With DFT-PBEsol, we obtain for Cu₂La₃Zn₄ (space group No. 12) (+2.4% shear strain between [100] and [010]) an electronic DOS in a window of about ±0.2 eV centered on the Fermi energy of 0.764 states/eV per atom, a ΔE vs. the undeformed cell of 1.012 meV per atom and a shearing stress (τ) of 0.641 GPa.

With AM05, we obtain for Au₅MgSn (space group No. 123) an electronic DOS in a window of about ±0.2 eV centered on the Fermi energy of 0.378 states/eV per atom.

With DFT-PBEsol, we obtain for AuPPd₅ (space group No. 123) an electronic DOS in a window of about ±0.2 eV centered on the Fermi energy of 0.487 states/eV per atom, a VRH shear modulus G of 56.79 GPa, an E_Hill of 155.2 GPa, an elastic stiffness constant C11 of 253.2 GPa, an elastic stiffness constant C12 of 184.1 GPa and an elastic stiffness constant C13 of 149.2 GPa.

With DFT (LDA), we obtain for CrMnPd₆ (space group No. 123) an electronic DOS in a window of about ±0.2 eV centered on the Fermi energy of 1.280 states/eV per atom, a spin polarization P close to the Fermi level of 44.39 % and a maximum site-projected spin moment of 3.580 μB.

Calculations on Ge₄Ni₂TaZr (space group No. 99) (+2.4% shear strain between [001] and [100]) with DFT (LDA) yield an electronic DOS in a window of about ±0.2 eV centered on the Fermi energy of 0.764 states/eV per atom.

Calculations on Cu₇Fe (space group No. 139) (on the lattice of FePd7) with DFT (LDA) yield an electronic DOS in a window of about ±0.2 eV centered on the Fermi energy of 0.751 states/eV per atom, a spin polarization P close to the Fermi level of -60.52 % and a maximum site-projected spin moment of 3.038 μB.

Calculations on Co₂MnSn (space group No. 225) with r2SCAN+SOC yield an electronic DOS in a window of about ±0.2 eV centered on the Fermi energy of 0.454 states/eV per atom, a maximum site-projected spin moment of 3.459 μB and a max. abs. orbital moment on a single atom of 0.028 μB. In the lab, it shows an ordered moment of 4 μB (L2_1, for Mn).

Calculations on Hg₃Pb₂SeTe₄ (space group No. 71) with DFT (r2SCAN) yield an electronic DOS in a window of about ±0.2 eV centered on the Fermi energy of 0.345 states/eV per atom.